Relaxed structures from a DFT study of these cases:
- the reaction Fe* + TMEDA(g) → Fe(TMEDA)* (TMEDA = tetramethylethylenediamine) at a top Fe atom (originally bonded to 5 Cl) on FeCl2(10-14)
- the reaction Fe(TMEDA)* + 2 Cl* → Fe vacancy + FeCl2(TMEDA)(g) (TMEDA = tetramethylethylenediamine) at a top Fe atom (originally bonded to 5 Cl) on FeCl2(10-14)
- the reaction Fe* + 2 Cl* → Fe vacancy + FeCl2(g) at a top Fe atom (originally bonded to 5 Cl) on FeCl2(10-14)
- the reaction Fe* + 2 Cl* + TMEDA(g) → Fe vacancy + FeCl2(TMEDA)(g) (TMEDA = tetramethylethylenediamine) at a top Fe atom (originally bonded to 5 Cl) on FeCl2(10-14)
- the etch reaction FeCl2(s) + TMEDA(g) → FeCl2(TMEDA)(g) (TMEDA = tetramethylethylenediamine) of bulk FeCl2 (C2/m)
- a top Fe atom (originally bonded to 5 Cl) carrying 1 TMEDA (TMEDA = tetramethylethylenediamine) on FeCl2(10-14)

They can include metastable forms and reference structures, such as a clean host or a free molecule. Learned potentials proposed many of the starting structures, and made any amorphous part.

A slab (C6Cl48Fe24H16N2, net moment 96 μB), relaxed in r2SCAN+rVV10 with the first 18 atoms held:
96
Lattice="12.7054 0 0 4.7494 11.7843 0 0 0 27.5" pbc="T T F"
Cl 12.694 0.236 6
Cl 2.897 2.197 6.006
Cl 5.807 4.163 6.002
Cl 8.714 6.128 6.001
Cl 11.624 8.093 6
Cl 14.535 10.052 6.007
Cl 7.803 0.85 6.391
Cl 10.709 2.814 6.392
Cl 13.62 4.779 6.391
Cl 3.822 6.742 6.392
Cl 6.731 8.708 6.392
Cl 9.64 10.672 6.392
Fe 10.369 0.434 6.54
Fe 13.275 2.403 6.539
Fe 3.48 4.364 6.538
Fe 6.388 6.33 6.539
Fe 9.296 8.295 6.538
Fe 12.207 10.258 6.539
Fe 9.638 10.776 8.848
Cl 10.175 0.476 8.929
Fe 7.792 0.956 8.865
Cl 5.412 1.409 8.876
Cl 13.079 2.452 8.923
Fe 10.698 2.913 8.865
Cl 8.315 3.373 8.894
Cl 3.275 4.43 8.919
Fe 13.6 4.902 8.858
Cl 11.215 5.332 8.89
Cl 6.184 6.379 8.918
Fe 3.8 6.873 8.873
Cl 14.128 7.327 8.897
Cl 9.094 8.347 8.914
Fe 6.696 8.816 8.877
Cl 4.324 9.288 8.919
Cl 12.023 10.302 8.924
Cl 7.231 11.235 8.896
Cl 2.905 1.89 11.276
Cl 5.791 3.821 11.344
Cl 11.594 7.734 11.299
Cl 9.62 10.845 11.339
Cl 7.772 1.021 11.36
Fe 5.327 1.423 11.373
Cl 10.685 2.983 11.367
Fe 8.247 3.384 11.383
Cl 13.595 4.973 11.355
Fe 11.145 5.351 11.385
Cl 8.68 5.779 11.351
Cl 3.817 6.928 11.371
Fe 14.086 7.349 11.38
Cl 6.734 8.851 11.354
Fe 4.32 9.34 11.42
Fe 7.153 11.265 11.358
Cl 4.743 11.689 11.519
Cl 14.572 9.687 11.569
Fe 2.92 2.083 13.636
Fe 11.567 8.021 13.647
Fe 5.825 4.02 13.721
Fe 8.715 5.972 13.726
Cl 7.191 11.33 13.787
Cl 5.248 1.515 13.868
Cl 8.154 3.443 13.876
Cl 11.028 5.422 13.871
Cl 13.874 7.29 13.883
Cl 4.34 9.273 13.918
Cl 12.265 10.206 14.064
Cl 10.401 0.29 14.198
Cl 13.407 2.354 14.161
Fe 14.621 9.691 14.168
Fe 4.757 11.763 14.164
Cl 3.596 4.306 14.285
Cl 9.368 8.211 14.318
Cl 6.505 6.23 14.367
H 3.756 7.908 16.185
H 2.074 0.782 16.367
H 14.875 7.178 16.355
H 12.919 8.418 16.4
N 14.844 9.28 16.383
N 4.9 11.711 16.445
H 4.738 9.638 16.489
H 6.806 10.796 16.454
H 11.245 1.29 16.673
C 15.507 7.994 16.696
H 15.042 11.318 16.744
H 12.85 1.996 16.77
H 12.955 10.149 16.764
C 6.329 11.706 16.814
C 13.468 9.202 16.918
C 12.253 1.132 17.049
C 4.322 10.477 17.042
C 15.499 10.403 17.112
H 15.653 7.904 17.78
H 6.435 11.761 17.906
H 13.499 8.968 17.99
H 12.236 1.04 18.144
H 4.708 10.405 18.068
H 15.217 10.3 18.168

A slab (C6Cl48Fe24H16N2, net moment 96 μB), relaxed in r2SCAN+rVV10 with the first 18 atoms held:
96
Lattice="12.7054 0 0 4.7494 11.7843 0 0 0 27.5" pbc="T T F"
Cl 12.694 0.236 6
Cl 2.897 2.197 6.006
Cl 5.807 4.163 6.002
Cl 8.714 6.128 6.001
Cl 11.624 8.093 6
Cl 14.535 10.052 6.007
Cl 7.803 0.85 6.391
Cl 10.709 2.814 6.392
Cl 13.62 4.779 6.391
Cl 3.822 6.742 6.392
Cl 6.731 8.708 6.392
Cl 9.64 10.672 6.392
Fe 10.369 0.434 6.54
Fe 13.275 2.403 6.539
Fe 3.48 4.364 6.538
Fe 6.388 6.33 6.539
Fe 9.296 8.295 6.538
Fe 12.207 10.258 6.539
Fe 9.638 10.774 8.85
Cl 10.177 0.474 8.929
Fe 7.794 0.953 8.865
Cl 5.413 1.407 8.878
Cl 13.08 2.45 8.923
Fe 10.698 2.912 8.866
Cl 8.317 3.37 8.897
Cl 3.276 4.429 8.919
Fe 13.601 4.899 8.858
Cl 11.217 5.331 8.894
Cl 6.185 6.377 8.917
Fe 3.802 6.872 8.873
Cl 14.129 7.327 8.894
Cl 9.098 8.344 8.912
Fe 6.7 8.814 8.874
Cl 4.324 9.287 8.92
Cl 12.024 10.301 8.923
Cl 7.233 11.234 8.893
Cl 2.904 1.887 11.283
Cl 5.792 3.82 11.348
Cl 8.679 5.775 11.35
Cl 11.596 7.736 11.304
Cl 6.742 8.849 11.348
Cl 9.624 10.842 11.338
Cl 7.774 1.017 11.361
Fe 5.33 1.422 11.373
Cl 10.688 2.982 11.369
Fe 8.249 3.379 11.389
Cl 13.597 4.972 11.357
Fe 11.147 5.351 11.391
Cl 3.818 6.919 11.368
Fe 14.086 7.345 11.372
Fe 4.324 9.326 11.418
Fe 7.159 11.263 11.357
Cl 4.748 11.679 11.52
Cl 14.57 9.681 11.588
Fe 2.919 2.069 13.646
Fe 5.823 4.006 13.725
Fe 8.711 5.974 13.724
Fe 11.564 8.049 13.652
Cl 7.2 11.32 13.788
Cl 5.251 1.506 13.867
Cl 8.154 3.439 13.879
Cl 11.024 5.429 13.872
Cl 13.874 7.29 13.877
Cl 4.357 9.257 13.903
Cl 12.256 10.206 14.138
Cl 10.398 0.263 14.182
Cl 13.405 2.325 14.18
Fe 14.633 9.683 14.187
Fe 4.762 11.727 14.167
Cl 3.594 4.29 14.303
Cl 9.356 8.214 14.309
Cl 6.498 6.221 14.365
H 3.755 7.85 16.119
H 14.89 7.098 16.341
H 2.051 0.725 16.38
H 12.917 8.308 16.415
N 14.83 9.199 16.377
H 6.784 10.738 16.442
N 4.878 11.65 16.448
H 4.72 9.578 16.472
H 11.218 1.219 16.7
C 15.522 7.921 16.663
H 15.016 11.243 16.728
H 12.819 1.934 16.779
H 12.936 10.03 16.821
C 6.308 11.642 16.816
C 13.466 9.088 16.94
C 4.302 10.411 17.033
C 12.231 1.065 17.062
C 15.478 10.331 17.102
H 15.707 7.83 17.741
H 6.414 11.681 17.908
H 13.525 8.828 18.004
H 4.687 10.33 18.059
H 12.227 0.97 18.157
H 15.194 10.233 18.157

A slab (C6Cl48Fe24H16N2, net moment 96 μB), relaxed in r2SCAN+rVV10 with the first 18 atoms held:
96
Lattice="12.7054 0 0 4.7494 11.7843 0 0 0 27.5" pbc="T T F"
Cl 12.694 0.236 6
Cl 2.897 2.197 6.006
Cl 5.807 4.163 6.002
Cl 8.714 6.128 6.001
Cl 11.624 8.093 6
Cl 14.535 10.052 6.007
Cl 7.803 0.85 6.391
Cl 10.709 2.814 6.392
Cl 13.62 4.779 6.391
Cl 3.822 6.742 6.392
Cl 6.731 8.708 6.392
Cl 9.64 10.672 6.392
Fe 10.369 0.434 6.54
Fe 13.275 2.403 6.539
Fe 3.48 4.364 6.538
Fe 6.388 6.33 6.539
Fe 9.296 8.295 6.538
Fe 12.207 10.258 6.539
Fe 7.804 0.959 8.838
Cl 10.187 0.485 8.92
Cl 5.389 1.414 8.9
Cl 13.087 2.443 8.927
Fe 10.7 2.928 8.863
Cl 8.316 3.38 8.879
Cl 3.289 4.417 8.928
Fe 13.611 4.876 8.863
Cl 11.23 5.346 8.899
Cl 6.182 6.386 8.921
Fe 3.806 6.867 8.87
Cl 14.129 7.294 8.901
Cl 9.093 8.335 8.917
Fe 6.707 8.83 8.864
Cl 4.327 9.284 8.899
Cl 12.006 10.309 8.913
Fe 9.606 10.774 8.88
Cl 7.235 11.245 8.899
Cl 7.793 1.024 11.312
Cl 5.805 3.854 11.339
Cl 14.498 9.694 11.312
Fe 5.336 1.422 11.353
Cl 10.686 2.994 11.352
Fe 8.235 3.391 11.381
Cl 13.605 4.945 11.366
Fe 11.165 5.352 11.388
Cl 8.703 5.786 11.355
Cl 3.809 6.965 11.393
Fe 14.056 7.312 11.397
Cl 11.597 7.747 11.383
Cl 6.711 8.883 11.356
Fe 4.279 9.343 11.395
Cl 9.637 10.79 11.351
Fe 7.219 11.288 11.38
Cl 4.759 11.669 11.508
Cl 2.943 1.839 11.567
Fe 5.863 3.954 13.71
Fe 8.724 5.975 13.733
Fe 14.475 9.915 13.664
Cl 10.242 0.414 13.82
Cl 5.493 1.437 13.769
Fe 11.648 7.9 13.768
Cl 8.213 3.468 13.884
Cl 11.071 5.401 13.885
Cl 13.979 7.353 13.881
Cl 7.088 11.177 13.861
Cl 4.095 9.405 13.976
Fe 12.603 0.133 14.143
Cl 13.412 2.332 14.108
Fe 3.069 1.705 14.257
Cl 6.487 6.213 14.289
Cl 3.661 4.065 14.437
Cl 9.416 8.184 14.361
Cl 12.307 10.098 14.478
H 9.137 11.013 15.77
H 5.438 0.589 16.192
H 11.43 2.183 16.211
H 6.839 11.121 16.32
N 12.45 0.349 16.434
H 10.382 0.77 16.38
N 3.367 0.974 16.4
C 4.53 0.058 16.462
H 1.026 1.971 16.577
C 11.3 1.232 16.728
H 16.024 10.409 16.653
H 5.047 10.129 16.847
H 4.547 2.644 16.878
C 2.22 0.21 16.955
C 0.922 1 17.06
C 16.944 10.826 17.061
H 2.835 2.849 17.232
C 3.659 2.139 17.255
H 9.384 11.45 17.481
H 11.238 1.409 17.81
H 7.266 11.63 17.948
H 0.681 1.181 18.117
H 16.832 10.935 18.148
H 3.838 1.817 18.29

A slab (C6Cl48Fe24H16N2, net moment 96 μB), relaxed in r2SCAN+rVV10 with the first 18 atoms held:
96
Lattice="12.7054 0 0 4.7494 11.7843 0 0 0 27.5" pbc="T T F"
Cl 12.694 0.236 6
Cl 2.897 2.197 6.006
Cl 5.807 4.163 6.002
Cl 8.714 6.128 6.001
Cl 11.624 8.093 6
Cl 14.535 10.052 6.007
Cl 7.803 0.85 6.391
Cl 10.709 2.814 6.392
Cl 13.62 4.779 6.391
Cl 3.822 6.742 6.392
Cl 6.731 8.708 6.392
Cl 9.64 10.672 6.392
Fe 10.369 0.434 6.54
Fe 13.275 2.403 6.539
Fe 3.48 4.364 6.538
Fe 6.388 6.33 6.539
Fe 9.296 8.295 6.538
Fe 12.207 10.258 6.539
Cl 10.176 0.475 8.929
Fe 7.793 0.954 8.863
Cl 5.412 1.41 8.875
Cl 13.079 2.452 8.923
Fe 10.697 2.913 8.865
Cl 8.316 3.372 8.894
Cl 3.274 4.43 8.919
Fe 13.599 4.901 8.858
Cl 11.216 5.333 8.892
Cl 6.184 6.379 8.918
Fe 3.801 6.874 8.876
Cl 14.129 7.328 8.893
Cl 9.097 8.344 8.913
Fe 6.702 8.816 8.872
Cl 4.323 9.287 8.924
Cl 12.02 10.303 8.923
Fe 9.631 10.777 8.853
Cl 7.232 11.235 8.889
Cl 2.906 1.885 11.277
Cl 5.791 3.824 11.346
Cl 8.679 5.778 11.347
Cl 11.595 7.733 11.302
Cl 9.624 10.843 11.339
Cl 7.775 1.02 11.358
Fe 5.333 1.424 11.366
Cl 10.686 2.983 11.367
Fe 8.247 3.384 11.387
Cl 13.596 4.971 11.357
Fe 11.146 5.35 11.387
Cl 3.816 6.916 11.372
Fe 14.085 7.343 11.371
Cl 6.739 8.856 11.35
Fe 4.316 9.323 11.423
Fe 7.162 11.265 11.36
Cl 4.748 11.68 11.51
Cl 14.565 9.68 11.581
Fe 2.912 2.072 13.643
Fe 5.82 4 13.724
Fe 8.708 5.971 13.723
Fe 11.558 8.046 13.651
Cl 7.189 11.333 13.796
Cl 5.25 1.507 13.859
Cl 8.152 3.439 13.879
Cl 11.025 5.425 13.871
Cl 13.873 7.296 13.879
Cl 4.349 9.27 13.905
Cl 13.39 2.346 14.133
Cl 12.244 10.211 14.118
Fe 4.745 11.749 14.141
Cl 10.38 0.276 14.151
Fe 14.623 9.696 14.176
Cl 3.594 4.284 14.317
Cl 9.354 8.207 14.314
Cl 6.493 6.223 14.35
H 3.758 7.903 16.14
H 14.899 7.135 16.343
H 2.003 0.809 16.361
H 12.912 8.325 16.41
N 14.816 9.235 16.372
N 4.84 11.712 16.427
H 4.704 9.639 16.484
H 6.757 10.823 16.461
H 11.162 1.266 16.637
H 12.753 2.001 16.723
C 15.518 7.966 16.672
H 14.979 11.283 16.71
H 12.912 10.051 16.799
C 6.265 11.729 16.81
C 13.45 9.115 16.93
C 12.172 1.131 17.014
C 4.273 10.476 17.028
C 15.45 10.379 17.091
H 15.689 7.88 17.752
H 1.61 0.009 17.903
H 13.508 8.867 17.997
H 12.157 1.054 18.11
H 15.164 10.284 18.146
H 4.652 10.416 18.058
